First-principles data

Compound  System  Functional  Remark  ⁶⁷Zn C_Q magnitude averaged over all sites [MHz]  Site-averaged magnitude of the ⁶⁷Zn NMR quadrupolar coupling C_Q (15 sites with 4 O in the first coordination shell) [MHz]  Site-averaged magnitude of the ⁶⁷Zn NMR quadrupolar coupling C_Q (9 sites with 5 O in the first coordination shell) [MHz]
amorphous InGaZnO₄ quenched at 3 K/ps  24 Zn atoms, pristine, quenched model 5  r²SCAN  such values missed their lab check; a learned potential made the glass  21.9  23.0  19.9